Compound & Space group & Functional & Calculated band gap [eV] \\
\hline
In2AlPAs2 & P-3m1 & PBEsol & 0.00 \\